Relaxed structures from a DFT study of Ru(cyclo[C(CH2CH2)CHCHCHCHCH]) adsorbed on Ru(10-15) precovered with 13.3 O per nm²

They can include metastable forms and reference structures, such as a clean host or a free molecule. Learned potentials proposed many of the starting structures, and made any amorphous part.

A slab (C8H9O18Ru81), relaxed in rev-vdW-DF2 with the first 40 atoms held:
116
Lattice="12.5651 0 0 -1.1695 10.7792 0 0 0 25" pbc="T T F"
Ru 6.883 0.747 6
Ru 6.591 3.442 6
Ru 6.299 6.136 6
Ru 6.006 8.831 6
Ru 0.308 0.034 6.134
Ru 0.016 2.728 6.134
Ru -0.276 5.423 6.134
Ru -0.569 8.118 6.134
Ru 4.544 1.856 6.803
Ru 4.252 4.551 6.803
Ru 3.96 7.246 6.803
Ru 3.667 9.941 6.803
Ru 10.535 1.143 6.937
Ru 10.242 3.838 6.937
Ru 9.95 6.533 6.937
Ru 9.657 9.227 6.937
Ru 2.498 0.271 7.607
Ru 2.205 2.966 7.607
Ru 1.913 5.661 7.607
Ru 1.621 8.355 7.607
Ru 8.196 2.252 7.741
Ru 7.903 4.947 7.741
Ru 7.611 7.642 7.741
Ru 7.318 10.337 7.741
Ru 0.159 1.381 8.411
Ru -0.134 4.075 8.411
Ru -0.426 6.77 8.411
Ru -0.718 9.465 8.411
Ru 6.149 0.667 8.544
Ru 5.857 3.362 8.544
Ru 5.564 6.057 8.544
Ru 5.272 8.752 8.544
Ru 10.385 2.49 9.214
Ru 10.092 5.185 9.214
Ru 9.8 7.88 9.214
Ru 9.508 10.574 9.214
Ru 3.81 1.777 9.348
Ru 3.518 4.471 9.348
Ru 3.225 7.166 9.348
Ru 2.933 9.861 9.348
Ru 8.357 0.911 10.016
Ru 8.043 3.596 9.978
Ru 7.795 6.305 10.028
Ru 7.46 8.988 9.981
Ru 1.766 0.155 10.118
Ru 1.463 2.922 10.114
Ru 1.181 5.55 10.125
Ru 0.882 8.307 10.123
Ru 5.954 2.009 10.843
Ru 5.681 4.707 10.828
Ru 5.385 7.403 10.83
Ru 5.086 10.096 10.834
Ru 12.002 1.301 10.932
Ru 11.697 3.998 10.898
Ru 11.105 9.376 10.9
Ru 11.37 6.683 10.97
Ru 4.008 0.427 11.667
Ru 3.704 3.13 11.665
Ru 9.387 5.128 11.743
Ru 3.409 5.82 11.659
Ru 3.119 8.534 11.663
Ru 9.714 2.417 11.778
Ru 9.102 7.765 11.814
Ru 8.832 10.522 11.767
Ru 1.595 1.537 12.341
Ru 0.986 6.921 12.36
Ru 7.287 3.555 12.535
Ru 1.246 4.219 12.486
Ru 6.99 6.211 12.506
Ru 6.698 8.882 12.537
Ru 0.642 9.615 12.471
Ru 7.612 0.825 12.608
Ru 12.196 0.065 13.212
O 9.49 1.038 13.21
Ru 11.935 2.549 13.209
O 9.166 3.798 13.195
Ru 11.55 5.438 13.248
O 8.579 9.1 13.17
O 2.841 0.332 13.29
O 2.565 2.959 13.308
O 2.261 5.725 13.302
Ru 11.279 7.945 13.252
O 1.964 8.381 13.288
Ru 5.081 4.644 13.393
Ru 4.786 7.339 13.39
Ru 5.305 1.957 13.505
Ru 4.441 10.014 13.509
O 7.164 2.211 14.004
O 6.312 10.161 14.023
O 0.136 4.141 14.195
O -0.44 9.457 14.194
O 7.652 6.252 14.305
Ru 9.479 6.478 14.394
O 4.976 0.544 14.745
O 11.976 1.301 14.669
O 4.771 5.973 14.727
O 4.835 3.352 14.758
O 11.455 6.691 14.786
O 4.261 8.546 14.751
H 8.771 8.821 15.419
C 9.289 7.985 15.901
H 9.048 1.925 16.235
H 11.051 3.405 16.227
H 10.302 8.27 16.21
C 8.941 2.998 16.406
C 10.053 3.821 16.381
C 7.669 3.551 16.644
C 9.903 5.212 16.578
H 6.79 2.904 16.658
H 10.796 5.821 16.726
C 7.508 4.917 16.828
C 8.622 5.774 16.813
H 7.408 7.53 16.873
H 6.509 5.338 16.955
C 8.473 7.276 16.98
H 8.791 7.585 17.991

A slab (C8H9O18Ru81), relaxed in rev-vdW-DF2 with the first 40 atoms held:
116
Lattice="12.5651 0 0 -1.1695 10.7792 0 0 0 25" pbc="T T F"
Ru 6.883 0.747 6
Ru 6.591 3.442 6
Ru 6.299 6.136 6
Ru 6.006 8.831 6
Ru 0.308 0.034 6.134
Ru 0.016 2.728 6.134
Ru -0.276 5.423 6.134
Ru -0.569 8.118 6.134
Ru 4.544 1.856 6.803
Ru 4.252 4.551 6.803
Ru 3.96 7.246 6.803
Ru 3.667 9.941 6.803
Ru 10.535 1.143 6.937
Ru 10.242 3.838 6.937
Ru 9.95 6.533 6.937
Ru 9.657 9.227 6.937
Ru 2.498 0.271 7.607
Ru 2.205 2.966 7.607
Ru 1.913 5.661 7.607
Ru 1.621 8.355 7.607
Ru 8.196 2.252 7.741
Ru 7.903 4.947 7.741
Ru 7.611 7.642 7.741
Ru 7.318 10.337 7.741
Ru 0.159 1.381 8.411
Ru -0.134 4.075 8.411
Ru -0.426 6.77 8.411
Ru -0.718 9.465 8.411
Ru 6.149 0.667 8.544
Ru 5.857 3.362 8.544
Ru 5.564 6.057 8.544
Ru 5.272 8.752 8.544
Ru 10.385 2.49 9.214
Ru 10.092 5.185 9.214
Ru 9.8 7.88 9.214
Ru 9.508 10.574 9.214
Ru 3.81 1.777 9.348
Ru 3.518 4.471 9.348
Ru 3.225 7.166 9.348
Ru 2.933 9.861 9.348
Ru 8.356 0.911 10.016
Ru 8.042 3.596 9.978
Ru 7.795 6.305 10.028
Ru 7.46 8.989 9.98
Ru 1.766 0.156 10.118
Ru 1.462 2.922 10.114
Ru 1.181 5.55 10.125
Ru 0.881 8.307 10.123
Ru 5.953 2.009 10.844
Ru 5.681 4.707 10.828
Ru 5.385 7.403 10.83
Ru 5.086 10.096 10.834
Ru 12.002 1.301 10.932
Ru 11.697 3.998 10.898
Ru 11.105 9.376 10.901
Ru 11.369 6.683 10.971
Ru 4.008 0.427 11.667
Ru 3.703 3.13 11.665
Ru 9.387 5.129 11.743
Ru 3.408 5.82 11.659
Ru 3.118 8.534 11.663
Ru 9.713 2.417 11.778
Ru 9.101 7.766 11.812
Ru 8.831 10.523 11.766
Ru 1.594 1.537 12.341
Ru 0.986 6.921 12.361
Ru 7.286 3.555 12.536
Ru 1.244 4.22 12.487
Ru 6.99 6.211 12.505
Ru 6.697 8.883 12.536
Ru 0.642 9.615 12.471
Ru 7.611 0.826 12.609
Ru 12.195 0.066 13.212
O 9.489 1.038 13.21
Ru 11.934 2.549 13.209
O 9.165 3.797 13.194
Ru 11.548 5.438 13.25
O 8.579 9.101 13.168
O 2.841 0.332 13.29
O 2.564 2.96 13.308
O 2.26 5.725 13.303
Ru 11.277 7.944 13.254
O 1.963 8.381 13.289
Ru 5.08 4.644 13.393
Ru 4.785 7.339 13.39
Ru 5.304 1.957 13.505
Ru 4.44 10.014 13.509
O 7.162 2.212 14.005
O 6.311 10.161 14.023
O 0.134 4.141 14.196
O -0.44 9.457 14.194
O 7.65 6.247 14.305
Ru 9.474 6.483 14.393
O 4.975 0.544 14.745
O 11.974 1.301 14.669
O 4.768 5.973 14.727
O 4.83 3.352 14.756
O 11.449 6.69 14.79
O 4.261 8.546 14.751
H 8.813 8.857 15.398
C 9.284 8.002 15.895
H 10.915 3.432 16.19
H 10.297 8.249 16.233
H 8.894 1.978 16.255
C 8.806 3.052 16.426
C 9.927 3.861 16.369
C 9.799 5.256 16.567
H 6.663 2.986 16.727
C 7.549 3.623 16.697
H 10.704 5.848 16.714
C 8.531 5.833 16.838
H 7.356 7.614 16.803
C 7.41 4.993 16.886
H 6.418 5.426 17.032
C 8.41 7.339 16.959
H 8.693 7.673 17.973

A slab (C8H9O18Ru81), relaxed in rev-vdW-DF2 with the first 40 atoms held:
116
Lattice="12.5651 0 0 -1.1695 10.7792 0 0 0 25" pbc="T T F"
Ru 6.883 0.747 6
Ru 6.591 3.442 6
Ru 6.299 6.136 6
Ru 6.006 8.831 6
Ru 0.308 0.034 6.134
Ru 0.016 2.728 6.134
Ru -0.276 5.423 6.134
Ru -0.569 8.118 6.134
Ru 4.544 1.856 6.803
Ru 4.252 4.551 6.803
Ru 3.96 7.246 6.803
Ru 3.667 9.941 6.803
Ru 10.535 1.143 6.937
Ru 10.242 3.838 6.937
Ru 9.95 6.533 6.937
Ru 9.657 9.227 6.937
Ru 2.498 0.271 7.607
Ru 2.205 2.966 7.607
Ru 1.913 5.661 7.607
Ru 1.621 8.355 7.607
Ru 8.196 2.252 7.741
Ru 7.903 4.947 7.741
Ru 7.611 7.642 7.741
Ru 7.318 10.337 7.741
Ru 0.159 1.381 8.411
Ru -0.134 4.075 8.411
Ru -0.426 6.77 8.411
Ru -0.718 9.465 8.411
Ru 6.149 0.667 8.544
Ru 5.857 3.362 8.544
Ru 5.564 6.057 8.544
Ru 5.272 8.752 8.544
Ru 10.385 2.49 9.214
Ru 10.092 5.185 9.214
Ru 9.8 7.88 9.214
Ru 9.508 10.574 9.214
Ru 3.81 1.777 9.348
Ru 3.518 4.471 9.348
Ru 3.225 7.166 9.348
Ru 2.933 9.861 9.348
Ru 8.362 0.915 10.007
Ru 8.077 3.595 9.985
Ru 7.779 6.279 9.989
Ru 7.474 8.986 10.011
Ru 1.756 0.182 10.134
Ru 1.447 2.897 10.101
Ru 1.163 5.571 10.095
Ru 0.882 8.302 10.134
Ru 5.973 2.007 10.834
Ru 5.685 4.697 10.825
Ru 5.354 7.416 10.838
Ru 5.071 10.087 10.845
Ru 11.982 1.289 10.938
Ru 11.696 4.004 10.916
Ru 11.409 6.69 10.914
Ru 11.101 9.401 10.909
Ru 3.964 0.412 11.648
Ru 3.394 5.835 11.644
Ru 3.693 3.135 11.657
Ru 3.113 8.522 11.659
Ru 9.7 2.38 11.819
Ru 9.399 5.099 11.794
Ru 9.142 7.752 11.763
Ru 8.832 10.536 11.787
Ru 1.563 1.622 12.392
Ru 1.272 4.245 12.388
Ru 0.981 6.876 12.357
Ru 7.599 0.824 12.538
Ru 6.982 6.205 12.523
Ru 0.619 9.641 12.475
Ru 7.221 3.497 12.569
Ru 6.718 8.891 12.595
O 8.641 9.091 13.145
O 9.102 3.7 13.198
O 8.824 6.37 13.211
Ru 11.358 7.946 13.182
Ru 12.17 0.095 13.262
O 2.831 0.358 13.284
Ru 11.935 2.728 13.269
Ru 11.638 5.4 13.29
O 2.257 5.711 13.312
O 1.934 8.364 13.268
O 9.467 0.983 13.387
Ru 5.382 2.017 13.366
O 2.561 3.052 13.353
Ru 5.115 4.571 13.367
Ru 4.708 7.303 13.483
Ru 4.392 10.04 13.486
O 6.58 7.462 14.028
O 6.256 10.279 13.993
O -0.447 9.52 14.214
O 6.37 3.406 14.459
O 11.733 4.031 14.641
O 5.155 0.743 14.714
O 4.611 5.764 14.705
O 11.302 6.769 14.663
O 4.076 8.622 14.719
O 11.999 1.362 14.764
Ru 10.303 0.459 15.284
H 8.602 2.53 15.306
H 7.232 8.64 15.631
H 9.671 8.111 15.68
H 10.279 3.099 15.802
C 9.468 2.383 15.958
C 7.924 9.327 16.118
C 9.295 9.021 16.152
H 7.563 0.039 16.527
H 11.279 9.774 16.664
C 10.204 9.953 16.724
C 7.443 10.546 16.656
C 9.495 0.657 17.339
C 10.887 0.347 17.369
C 9.099 2.106 17.42
H 8.034 2.25 17.637
H 11.593 1.068 17.783
H 9.706 2.672 18.137

A slab (C8H9O18Ru81), relaxed in rev-vdW-DF2 with the first 40 atoms held:
116
Lattice="12.5651 0 0 -1.1695 10.7792 0 0 0 25" pbc="T T F"
Ru 6.883 0.747 6
Ru 6.591 3.442 6
Ru 6.299 6.136 6
Ru 6.006 8.831 6
Ru 0.308 0.034 6.134
Ru 0.016 2.728 6.134
Ru -0.276 5.423 6.134
Ru -0.569 8.118 6.134
Ru 4.544 1.856 6.803
Ru 4.252 4.551 6.803
Ru 3.96 7.246 6.803
Ru 3.667 9.941 6.803
Ru 10.535 1.143 6.937
Ru 10.242 3.838 6.937
Ru 9.95 6.533 6.937
Ru 9.657 9.227 6.937
Ru 2.498 0.271 7.607
Ru 2.205 2.966 7.607
Ru 1.913 5.661 7.607
Ru 1.621 8.355 7.607
Ru 8.196 2.252 7.741
Ru 7.903 4.947 7.741
Ru 7.611 7.642 7.741
Ru 7.318 10.337 7.741
Ru 0.159 1.381 8.411
Ru -0.134 4.075 8.411
Ru -0.426 6.77 8.411
Ru -0.718 9.465 8.411
Ru 6.149 0.667 8.544
Ru 5.857 3.362 8.544
Ru 5.564 6.057 8.544
Ru 5.272 8.752 8.544
Ru 10.385 2.49 9.214
Ru 10.092 5.185 9.214
Ru 9.8 7.88 9.214
Ru 9.508 10.574 9.214
Ru 3.81 1.777 9.348
Ru 3.518 4.471 9.348
Ru 3.225 7.166 9.348
Ru 2.933 9.861 9.348
Ru 8.359 0.915 9.991
Ru 8.068 3.599 9.978
Ru 7.784 6.284 10.01
Ru 7.471 8.983 10.011
Ru 1.757 0.165 10.117
Ru 1.455 2.918 10.11
Ru 1.175 5.547 10.121
Ru 0.882 8.314 10.129
Ru 5.966 2.017 10.822
Ru 5.688 4.709 10.826
Ru 5.079 10.073 10.838
Ru 12.008 1.301 10.938
Ru 11.69 4.006 10.906
Ru 11.399 6.668 10.945
Ru 5.361 7.415 10.851
Ru 11.108 9.393 10.892
Ru 3.976 0.401 11.642
Ru 3.683 3.141 11.641
Ru 3.391 5.834 11.641
Ru 3.125 8.527 11.661
Ru 9.695 2.391 11.779
Ru 9.392 5.109 11.812
Ru 9.141 7.74 11.793
Ru 8.835 10.522 11.767
Ru 0.997 6.931 12.349
Ru 1.608 1.56 12.368
Ru 7.561 0.814 12.53
Ru 1.241 4.231 12.516
Ru 7.015 6.205 12.543
Ru 0.628 9.645 12.494
Ru 7.208 3.502 12.56
Ru 6.747 8.912 12.63
Ru 12.189 0.092 13.225
O 9.402 1.036 13.205
Ru 11.928 2.585 13.201
O 9.103 3.683 13.185
Ru 11.339 7.999 13.176
O 8.69 9.109 13.166
O 2.87 0.333 13.293
O 2.604 3 13.332
Ru 11.599 5.45 13.27
O 2.282 5.76 13.296
O 1.966 8.39 13.281
Ru 5.373 2 13.351
Ru 5.099 4.571 13.356
O 8.89 6.311 13.391
Ru 4.713 7.298 13.494
Ru 4.434 10.036 13.49
O 6.581 7.456 14.024
O 6.294 10.284 14.044
O 0.171 4.118 14.244
O -0.439 9.503 14.223
O 6.325 3.401 14.449
O 5.152 0.737 14.702
O 11.904 1.321 14.669
O 4.628 5.755 14.718
O 4.099 8.616 14.724
O 11.505 6.783 14.754
H 8.411 8.228 15.207
Ru 9.799 5.918 15.299
H 7.988 3.308 15.556
H 10.443 2.824 15.763
C 9.127 7.9 15.959
H 10.038 8.507 16.003
C 8.643 4 16.082
C 10.017 3.728 16.204
H 7.03 5.434 16.393
C 8.081 5.206 16.585
H 11.946 4.556 16.803
C 10.863 4.694 16.808
C 8.9 6.13 17.297
C 8.501 7.583 17.326
H 7.412 7.714 17.334
C 10.304 5.859 17.404
H 10.963 6.61 17.842
H 8.948 8.139 18.16

A slab (C8H9O18Ru81), relaxed in rev-vdW-DF2 with the first 40 atoms held:
116
Lattice="12.5651 0 0 -1.1695 10.7792 0 0 0 25" pbc="T T F"
Ru 6.883 0.747 6
Ru 6.591 3.442 6
Ru 6.299 6.136 6
Ru 6.006 8.831 6
Ru 0.308 0.034 6.134
Ru 0.016 2.728 6.134
Ru -0.276 5.423 6.134
Ru -0.569 8.118 6.134
Ru 4.544 1.856 6.803
Ru 4.252 4.551 6.803
Ru 3.96 7.246 6.803
Ru 3.667 9.941 6.803
Ru 10.535 1.143 6.937
Ru 10.242 3.838 6.937
Ru 9.95 6.533 6.937
Ru 9.657 9.227 6.937
Ru 2.498 0.271 7.607
Ru 2.205 2.966 7.607
Ru 1.913 5.661 7.607
Ru 1.621 8.355 7.607
Ru 8.196 2.252 7.741
Ru 7.903 4.947 7.741
Ru 7.611 7.642 7.741
Ru 7.318 10.337 7.741
Ru 0.159 1.381 8.411
Ru -0.134 4.075 8.411
Ru -0.426 6.77 8.411
Ru -0.718 9.465 8.411
Ru 6.149 0.667 8.544
Ru 5.857 3.362 8.544
Ru 5.564 6.057 8.544
Ru 5.272 8.752 8.544
Ru 10.385 2.49 9.214
Ru 10.092 5.185 9.214
Ru 9.8 7.88 9.214
Ru 9.508 10.574 9.214
Ru 3.81 1.777 9.348
Ru 3.518 4.471 9.348
Ru 3.225 7.166 9.348
Ru 2.933 9.861 9.348
Ru 8.338 0.904 9.98
Ru 8.044 3.623 9.98
Ru 7.789 6.298 10.011
Ru 7.47 8.98 9.988
Ru 1.774 0.194 10.122
Ru 1.474 2.878 10.124
Ru 1.165 5.574 10.124
Ru 0.869 8.275 10.125
Ru 5.968 2.02 10.811
Ru 5.69 4.72 10.846
Ru 5.399 7.391 10.842
Ru 5.08 10.088 10.814
Ru 12.001 1.285 10.935
Ru 11.711 4.007 10.951
Ru 11.378 6.676 11.018
Ru 11.121 9.389 10.969
Ru 3.409 5.828 11.643
Ru 4.036 0.446 11.661
Ru 9.681 2.384 11.707
Ru 3.73 3.115 11.653
Ru 9.386 5.12 11.739
Ru 9.087 7.808 11.716
Ru 3.123 8.517 11.66
Ru 8.801 10.563 11.733
Ru 1.582 1.523 12.434
Ru 1.348 4.226 12.382
Ru 0.975 6.918 12.401
Ru 0.744 9.618 12.379
Ru 7.604 0.83 12.533
Ru 7.267 3.525 12.52
Ru 6.674 8.909 12.518
Ru 6.967 6.221 12.602
O 9.136 3.736 13.125
O 8.545 9.093 13.127
O 10.158 1.21 13.247
O 2.902 0.302 13.274
O 2.623 2.988 13.284
O 2.271 5.736 13.303
Ru 11.254 7.945 13.335
O 1.98 8.367 13.304
Ru 11.774 2.6 13.378
Ru 5.067 4.638 13.401
Ru 11.56 5.367 13.377
Ru 4.765 7.355 13.398
Ru 5.345 1.958 13.509
Ru 4.459 10.028 13.504
Ru 10.889 10.732 13.469
O 7.234 2.175 13.992
O 0.305 4.049 14.029
Ru 9.176 6.51 13.954
O -0.316 9.501 14.049
O 6.349 10.215 13.988
O 0.583 1.426 14.205
O 7.389 6.397 14.498
O 4.655 5.966 14.711
O 5.004 0.554 14.755
O 4.879 3.344 14.773
O 4.272 8.576 14.764
O 9.961 10.479 14.942
H 9.815 2.791 15.118
C 10.883 2.628 15.318
C -0.366 6.009 15.532
C -0.647 7.41 15.503
H 0.675 5.692 15.607
H 0.19 8.102 15.594
H 11.042 1.605 15.686
C 10.597 7.857 15.749
C 11.17 5.072 15.78
C 9.817 5.536 15.943
H 10.398 8.924 15.881
C 9.556 6.924 16.05
C 11.484 3.669 16.224
H 9.051 4.818 16.247
H 0.004 3.53 16.328
H 8.611 7.283 16.461
H 11.05 3.546 17.238

A slab (O18Ru80), relaxed in rev-vdW-DF2 with the first 40 atoms held:
98
Lattice="12.5651 0 0 -1.1695 10.7792 0 0 0 25" pbc="T T F"
Ru 6.883 0.747 6
Ru 6.591 3.442 6
Ru 6.299 6.136 6
Ru 6.006 8.831 6
Ru 0.308 0.034 6.134
Ru 0.016 2.728 6.134
Ru -0.276 5.423 6.134
Ru -0.569 8.118 6.134
Ru 4.544 1.856 6.803
Ru 4.252 4.551 6.803
Ru 3.96 7.246 6.803
Ru 3.667 9.941 6.803
Ru 10.535 1.143 6.937
Ru 10.242 3.838 6.937
Ru 9.95 6.533 6.937
Ru 9.657 9.227 6.937
Ru 2.498 0.271 7.607
Ru 2.205 2.966 7.607
Ru 1.913 5.661 7.607
Ru 1.621 8.355 7.607
Ru 8.196 2.252 7.741
Ru 7.903 4.947 7.741
Ru 7.611 7.642 7.741
Ru 7.318 10.337 7.741
Ru 0.159 1.381 8.411
Ru -0.134 4.075 8.411
Ru -0.426 6.77 8.411
Ru -0.718 9.465 8.411
Ru 6.149 0.667 8.544
Ru 5.857 3.362 8.544
Ru 5.564 6.057 8.544
Ru 5.272 8.752 8.544
Ru 10.385 2.49 9.214
Ru 10.092 5.185 9.214
Ru 9.8 7.88 9.214
Ru 9.508 10.574 9.214
Ru 3.81 1.777 9.348
Ru 3.518 4.471 9.348
Ru 3.225 7.166 9.348
Ru 2.933 9.861 9.348
Ru 8.349 0.908 10.02
Ru 8.044 3.596 9.978
Ru 7.764 6.297 10.023
Ru 7.458 8.989 9.979
Ru 1.769 0.151 10.125
Ru 1.462 2.925 10.121
Ru 1.184 5.551 10.122
Ru 0.883 8.307 10.117
Ru 5.955 2.01 10.85
Ru 5.685 4.726 10.828
Ru 5.391 7.385 10.833
Ru 5.089 10.095 10.841
Ru 11.996 1.301 10.939
Ru 11.69 3.99 10.887
Ru 11.377 6.685 10.942
Ru 11.102 9.39 10.884
Ru 4.004 0.425 11.665
Ru 3.702 3.136 11.669
Ru 9.389 5.145 11.719
Ru 3.417 5.819 11.666
Ru 9.107 7.766 11.718
Ru 3.114 8.53 11.675
Ru 9.721 2.406 11.78
Ru 8.839 10.514 11.778
Ru 1.581 1.538 12.342
Ru 0.974 6.921 12.361
Ru 7.31 3.563 12.533
Ru 1.194 4.235 12.521
Ru 6.735 8.867 12.533
Ru 0.597 9.588 12.509
Ru 7.625 0.828 12.611
Ru 7.081 6.223 12.69
Ru 12.19 0.061 13.229
O 9.5 1.031 13.222
Ru 11.923 2.557 13.229
O 9.204 3.816 13.171
Ru 11.533 5.445 13.223
Ru 11.26 7.931 13.221
O 8.639 9.025 13.169
O 2.828 0.324 13.277
O 2.547 2.97 13.296
O 2.254 5.731 13.299
O 1.954 8.372 13.296
Ru 5.092 4.645 13.403
Ru 4.795 7.34 13.403
Ru 5.309 1.956 13.504
Ru 4.444 10.009 13.503
O 7.168 2.22 13.996
O 6.315 10.15 13.998
O 0.108 4.13 14.238
O -0.475 9.464 14.235
O 7.785 6.303 14.257
O 4.971 0.538 14.729
O 12.02 1.304 14.67
O 4.794 3.341 14.735
O 4.723 5.968 14.72
O 11.217 6.67 14.652
O 4.223 8.55 14.736
